Formula & Space group & Theory & Computed E$_{onset}$ − E$_g$ [eV] & Photon energy hν at the 10 per micron onset of direct absorption [eV] & Direct contribution to the absorption coefficient at 589 nm [per μm] & Ideal PCE at 0.5 μm absorber thickness (direct transitions only) [%] \\
\hline
CsP & P2$_1$2$_1$2$_1$ & r²SCAN+rVV10 shifted to the HSE06 gap & 0.26 & 2.28 & 8.7 & 23.4 \\